Calculated properties

## BeNi [Pm-3m], -0.8% biaxial strain in the (001) plane
DFT-PBEsol results
density of states within about 0.2 eV of the Fermi level: 0.451 states/eV per atom
mean Fermi velocity: 4.793 10⁵ m/s
energy relative to the unstrained cell: 0.249 meV/atom
mean in-plane stress, positive in tension: -1.022 GPa

## LiAg2Cd [Fm-3m]
DFT-PBE results
density of states within about 0.2 eV of the Fermi level: 0.313 states/eV per atom
mean Fermi velocity: 11.47 10⁵ m/s

## AgIn2 [I4/mcm], on the lattice of NiIn2
DFT-PBE results
remark: doubtful
density of states within about 0.2 eV of the Fermi level: 0.354 states/eV per atom

## MoTiC2 [P4/mmm, no. 123], in the TiZrC2 lattice
WC results
density of states within about 0.2 eV of the Fermi level: 0.491 states/eV per atom
mean Fermi velocity: 5.412 10⁵ m/s

## WHfTe8 [P422, no. 89]
DFT-PBEsol results
density of states within about 0.2 eV of the Fermi level: 0.280 states/eV per atom

## CoTiSi [P-62m, no. 189], ε_[0001] = +1.5%, uniaxial
rSCAN results
density of states within about 0.2 eV of the Fermi level: 0.626 states/eV per atom

## ReMoS4 [P-6m2, no. 187]
rev-vdW-DF2 results
density of states within about 0.2 eV of the Fermi level: 0.566 states/eV per atom
spin polarisation near the Fermi level: 11.68 %
largest spin moment on one atom: 0.327 μB

## TlCe3 [Pm-3m, no. 221], under biaxial strain of +1% in the (001) plane
DFT-PBEsol results
density of states within about 0.2 eV of the Fermi level: 3.313 states/eV per atom
mean Fermi velocity: 1.225 10⁵ m/s
spin polarisation near the Fermi level: 38.81 %
largest spin moment on one atom: 0.671 μB
energy relative to the unstrained cell: 0.678 meV/atom
mean in-plane stress, positive in tension: 0.629 GPa

## FeZr2Hf [P4/mmm, no. 123]
DFT-r2SCAN results
density of states within about 0.2 eV of the Fermi level: 0.974 states/eV per atom
mean Fermi velocity: 3.572 10⁵ m/s

## hexagonal FeTe [P63/mmc], -0.5% uniaxial strain along [0001]
DFT-PBEsol results
density of states within about 0.2 eV of the Fermi level: 0.826 states/eV per atom
mean Fermi velocity: 3.521 10⁵ m/s
spin polarisation near the Fermi level: -8.77 %
largest spin moment on one atom: 1.508 μB
energy relative to the unstrained cell: 0.240 meV/atom
uniaxial stress, positive in tension: -0.934 GPa
experiment: unstrained FeTe (P4/nmm): ordered moment = 2.3 μB (for Fe, approximate)

## CoMo2 [Fm-3m, no. 225], at a pressure of 6 GPa
DFT (LDA) results
density of states within about 0.2 eV of the Fermi level: 1.203 states/eV per atom
mean Fermi velocity: 3.550 10⁵ m/s

## HfC [Fm-3m, no. 225], in the TiC lattice
DFT-PBEsol results
density of states within about 0.2 eV of the Fermi level: 0.124 states/eV per atom
shear modulus (Hill average): 292.7 GPa
Young's modulus (Hill average): 747.5 GPa
elastic constant C11: 1214 GPa
elastic constant C12: 230.3 GPa
elastic constant C44: 204.0 GPa
experiment: unstrained HfC (B1 NaCl, Fm-3m): shear modulus = 195 GPa (298 K); unstrained HfC (NaCl type, Fm-3m): Young's modulus = 424.4 GPa (298 K, sample density 11.94 g/cm3, not fully dense)

## NbPCl [P3m1]
DFT (LDA) results
density of states within about 0.2 eV of the Fermi level: 0.772 states/eV per atom
mean Fermi velocity: 3.184 10⁵ m/s

## AgIn [P3m1]
DFT (LDA) results
remark: doubtful
density of states within about 0.2 eV of the Fermi level: 0.329 states/eV per atom

## ordered Hf0.25Zr0.25Ti0.5Si [Pmmm, no. 47], at a pressure of 20 GPa
vdW-DF results
density of states within about 0.2 eV of the Fermi level: 0.494 states/eV per atom

## Fe4N [R-3m, no. 166]
DFT (LDA) results
density of states within about 0.2 eV of the Fermi level: 1.361 states/eV per atom
spin polarisation near the Fermi level: 16.25 %
largest spin moment on one atom: 2.161 μB
experiment: Fe4N (perovskite type, Pm-3m): ordered moment = 3 μB (for Fe, Fe(e) site)

## Ba2BiPbS6 [C2/m]
DFT-PBEsol results
density of states within about 0.2 eV of the Fermi level: 0.560 states/eV per atom

## Bi2PbZn [P4/mmm, no. 123]
DFT-PBE results
density of states within about 0.2 eV of the Fermi level: 0.504 states/eV per atom
mean Fermi velocity: 10.03 10⁵ m/s

## ordered Sn0.25Ge0.375Si0.375 [Cm, no. 8]
vdW-DF2 results
density of states within about 0.2 eV of the Fermi level: 0.064 states/eV per atom

## Ni3Pt3FeTi [P-4m2, no. 115], in the CoFePt3Ni3 lattice
DFT-PBE results
density of states within about 0.2 eV of the Fermi level: 0.526 states/eV per atom
spin polarisation near the Fermi level: -62.94 %
largest spin moment on one atom: 3.197 μB

## VSnSe4, sheet
DFT-r2SCAN results
density of states within about 0.2 eV of the Fermi level: 0.359 states/eV per atom

## PbSiCSn [R3m, no. 160], at a pressure of 3 GPa
DFT-r2SCAN results
density of states within about 0.2 eV of the Fermi level: 0.288 states/eV per atom

## NbPI [P-6m2, no. 187], under biaxial strain of +0.5% in the (0001) plane
PBE+D3(BJ) results
density of states within about 0.2 eV of the Fermi level: 1.008 states/eV per atom
energy relative to the unstrained cell: 0.451 meV/atom
mean in-plane stress, positive in tension: 0.350 GPa

## NiPt2CoGe4 [Pm, no. 6]
DFT (LDA) results
density of states within about 0.2 eV of the Fermi level: 0.387 states/eV per atom